Computed values

crystal	symmetry	case	functional	remark	result
Ag2RuNbO6	C2	-	HSE06 hybrid DFT	-	atomic volume 13.7 Å^3/atom
KPtCu	Cmcm	-	r2SCAN meta-GGA	-	computed energy band gap 0.29 eV
CsK4Br5	I4/mmm	-	r2SCAN+rVV10	-	heat of formation -1.96 eV/atom
Cs$_{2}$NiAs$_{2}$	Cmcm	-	HSE06 with spin-orbit coupling	-	difference between the direct and fundamental band gaps (HSE06+SOC) 0.25 eV; SOC-induced band gap narrowing (HSE06) 0.00 eV
Pb(BF$_{4}$)(PF$_{6}$)	P1	-	r2SCAN+rVV10	-	net spin moment 0.00 μ_B/atom
KCH3	P63mc	-	HSE06 hybrid DFT	-	computed energy band gap 3.46 eV
LiCaPb$_{2}$	Fm$\bar{3}$m	-	r2SCAN meta-GGA	-	volumetric mass density 7.17 g cm⁻³; formation energy ΔE$_{cp}$ relative to the most competing phases 38 meV per atom; cohesive energy per atom 2.77 eV/atom; DOS(E$_{F}$) 0.44 per eV per atom
cubic rubidium nickel trifluoride	Pm$\bar{3}$m	start: HSE06	spin-polarised G₀W₀@HSE06 (with PBE+U's spin-orbit coupling added)	-	SOC-corrected G₀W₀ bandgap (HSE06 starting point) 8.85 eV; splitting between majority- and minority-spin CBMs (HSE06-based G0W0, SOC included) 0.00 eV; E(lowest empty d) − E$_{CBM}$ (G₀W₀/HSE06 + SOC) 0.00 eV
ScCrF$_{5}$	C2/m	-	r2SCAN+U+rVV10	-	heat of formation -3.56 eV/atom
Co(ClO$_{2}$)(ClO$_{4}$)Cl	P$\bar{1}$	-	r2SCAN+U	the magnetic order is undecided	net spin moment 0.10 μ_B/atom
Ca$_{3}$NF$_{3}$	Pm$\bar{3}$m	-	PBEsol, harmonic	-	lowest non-acoustic phonon frequency at Γ using the PBEsol functional (negative values denote imaginary modes) 140 cm-1; GGA-PBEsol frequency of the top Gamma-point phonon excluding the LO shift 365 cm-1; PBEsol frequency of the softest cell-doubling mode (negative values denote imaginary modes) 97 cm-1; largest imaginary phonon frequency from PBEsol (shown as negative, 0 if none) 0 cm-1; maximum lattice vibrational frequency at the PBEsol level 536 cm-1; average phonon wavenumber in GGA-PBEsol 248 cm-1
MnNiCuAl	F$\bar{4}$3m	-	r2SCAN meta-GGA	-	heat of formation -0.35 eV/atom